{"compound": "amorphous 93.6SiO2–6.4Al2O3 (mol%)", "method": "r2SCAN+rVV10", "remark": "a learned potential made the glass; the cells have voids; this method failed its lab check; its conductivities tend to be low", "κAF(300 K) [W/mK]": 0.939, "thermal diffusivity (300 K) [mm²/s]": 0.551}
{"compound": "amorphous Hf0.95Si0.05O0.8N0.8", "method": "r2SCAN+rVV10", "remark": "a learned potential made the glass; this method failed its lab check; its conductivities tend to be low", "κAF(300 K) [W/mK]": 0.835, "thermal diffusivity (300 K) [mm²/s]": 0.337}
{"compound": "amorphous 36.9Ta2O5–29.8TiO2–28.4GeO2–5Nb2O5 (mol%)", "method": "r2SCAN+rVV10", "remark": "a learned potential made the glass; this method failed its lab check; its conductivities tend to be low", "κAF(300 K) [W/mK]": 0.673, "thermal diffusivity (300 K) [mm²/s]": 0.310}
{"compound": "amorphous Hf0.62Si0.38O0.8N0.8", "method": "r2SCAN+rVV10", "remark": "a learned potential made the glass; this method failed its lab check; its conductivities tend to be low", "κAF(300 K) [W/mK]": 0.651, "thermal diffusivity (300 K) [mm²/s]": 0.291}
{"compound": "amorphous 88.3ZnO–11.7In2O3 (mol%)", "method": "r2SCAN+rVV10", "remark": "a learned potential made the glass; this method failed its lab check; its conductivities tend to be low", "κAF(300 K) [W/mK]": 0.793, "thermal diffusivity (300 K) [mm²/s]": 0.294}
{"compound": "amorphous Si59C30H11 (2.535 g/cm3)", "method": "r2SCAN+rVV10", "remark": "a learned potential made the glass; this method failed its lab check; its conductivities tend to be low", "κAF(300 K) [W/mK]": 0.833, "thermal diffusivity (300 K) [mm²/s]": 0.429}
{"compound": "amorphous 46.3ZrO2–28.2TiO2–13La2O3–12.4SrO (mol%)", "method": "r2SCAN+rVV10", "remark": "a learned potential made the glass; this method failed its lab check; its conductivities tend to be low", "κAF(300 K) [W/mK]": 0.836, "thermal diffusivity (300 K) [mm²/s]": 0.360}
{"compound": "amorphous Ge8.33Sb33.33Te58.33", "method": "r2SCAN+rVV10", "remark": "a learned potential made the glass; this method failed its lab check; its conductivities tend to be low", "κAF(300 K) [W/mK]": 0.154, "thermal diffusivity (300 K) [mm²/s]": 0.133}
{"compound": "amorphous Ge33S37Se30", "method": "r2SCAN+rVV10", "remark": "a learned potential made the glass; this method failed its lab check; its conductivities tend to be low", "κAF(300 K) [W/mK]": 0.175, "thermal diffusivity (300 K) [mm²/s]": 0.136}
{"compound": "amorphous 43.9Al2O3–56.1TiO2 (mol%)", "method": "r2SCAN+rVV10", "remark": "a learned potential made the glass; this method failed its lab check; its conductivities tend to be low", "κAF(300 K) [W/mK]": 1.41, "thermal diffusivity (300 K) [mm²/s]": 0.540}
{"compound": "amorphous 52.7Al2O3–47.3TiO2 (mol%)", "method": "r2SCAN+rVV10", "remark": "a learned potential made the glass; this method failed its lab check; its conductivities tend to be low", "κAF(300 K) [W/mK]": 1.42, "thermal diffusivity (300 K) [mm²/s]": 0.554}
{"compound": "amorphous Ge38Ga29Se33", "method": "r2SCAN+rVV10", "remark": "a learned potential made the glass; this method failed its lab check; its conductivities tend to be low", "κAF(300 K) [W/mK]": 0.301, "thermal diffusivity (300 K) [mm²/s]": 0.187}